hybrid DFT (HSE06) predicts that a sheet of Ga2Te5 has a calculated widest gap near the Fermi level of 1.470 eV and a calculated gap between filled and empty levels of 1.470 eV.
DFT (r2SCAN) gives TaIrGe in P-43m a density of 13.17 g/cm³, a mean distance to the nearest neighbour of 2.597 Å, a lattice constant a of 6.081 Å and a mean distance from Ir to its 8 nearest neighbours of 2.635 Å.
SCAN+rVV10 gives Hf5C4N in C2/m a density of states within about 0.4 eV of the Fermi level of 0.142 states/eV per atom.
SCAN+rVV10 gives Si<sub>Ga</sub> (site 3 of 4) in In<sub>4</sub>Ga<sub>4</sub>P<sub>3</sub>As<sub>5</sub> in P3m1, No. 156 (1/12 substitution) a calculated gap between filled and empty levels of 0.000 eV.
OFR2 predicts that the copper indium antimonide CuIn<sub>2</sub>Sb<sub>2</sub> in P2<sub>1</sub>/c, No. 14 has a density of states within about 0.2 eV of the Fermi level of 0.357 states/eV per atom.
r2SCAN+SOC gives ScRh<sub>2</sub>Pt<sub>2</sub>In<sub>3</sub> intermetallic in Cm, No. 8 (remark: doubtful: it includes the strain energy of another functional's geometry) an energy of mixing from ScRh4In3 and ScPt4In3 in the R-3m structure of -0.194 meV/atom.
DFT (r2SCAN) predicts that Cr<sub>2</sub>Ni<sub>5</sub>Rh intermetallic in I4/mmm, No. 139 (remark: doubtful: the run may have ended in a false, metastable or unconverged electronic or spin state) has a density of states within about 0.4 eV of the Fermi level of 1.157 states/eV per atom, a spin polarisation near the Fermi level of 27.56 % and a largest spin moment on one atom of 2.675 μB.
DFT-PBEsol gives Sc<sub>Hf</sub> in HfMoFe<sub>4</sub> intermetallic in F-43m, No. 216 (1/4 substitution) (remark: doubtful) a net spin moment of the cell of 16.42 μB.
hybrid DFT (HSE06) gives Na<sub>Ti</sub> in ilmenite-type MgTiO<sub>3</sub> (1/8 substitution) a calculated widest gap near the Fermi level of 2.479 eV, a calculated gap between filled and empty levels of 2.289 eV, a net spin moment of the cell of 3 μB and a largest spin moment on one atom of 0.695 μB. Experimentally, undoped MgTiO3 (R-3) has a band gap of 3.7 eV (298 K).
DD-RSH-CAM gives vanadium at the tin position in Ruddlesden-Popper Ba<sub>2</sub>SnO<sub>4</sub> in I4/mmm, No. 139 (1/5 substitution) a calculated widest gap near the Fermi level of 5.905 eV, a calculated gap between filled and empty levels of 5.905 eV, a net spin moment of the cell of 1 μB and a largest spin moment on one atom of 0.890 μB.
HSEsol gives Cd<sub>5</sub>Zn<sub>2</sub>Se<sub>3</sub>Te<sub>4</sub> in P1, No. 1 a calculated widest gap near the Fermi level of 1.425 eV and a calculated gap between filled and empty levels of 1.425 eV.
r2SCAN+SOC gives the (010) surface plane of lanthanum aluminum silicide La<sub>3</sub>Al<sub>3</sub>Si in Imm2, No. 44 (11.0 Å thick layer) (remark: doubtful: it includes the strain energy of another functional's geometry) a surface energy of 1.2 J/m2.
DFT (LDA) gives the (001) surface of MgZr3 in Pmmn (11.0 Å film) a work function of 3.8 eV.
DFT (r2SCAN) predicts that OsRh<sub>4</sub> intermetallic in C2/m, No. 12 has a lattice constant a of 4.657 Å, a lattice constant b of 2.690 Å, a lattice constant c of 11.12 Å, a density of 14.50 g/cm³, a mean distance to the nearest neighbour of 2.673 Å and a mean distance from Os to its 12 nearest neighbours of 2.680 Å.
DFT (LDA) gives Ti<sub>3</sub>Re<sub>8</sub>Al intermetallic in P3m1, No. 156 a density of states within about 0.4 eV of the Fermi level of 0.838 states/eV per atom.
PET-OMat-S (machine-learned potential) gives the (11-20) surface plane of cesium tin antimonide CsSnSb in P6<sub>3</sub>mc, No. 186 (9.0 Å thick layer) a surface energy of 0.3 J/m2.